Calculated properties

When tetragonal Ca4BiSbO (space group I4mm) is calculated with r²SCAN+rVV10, the B_0 is 50 GPa.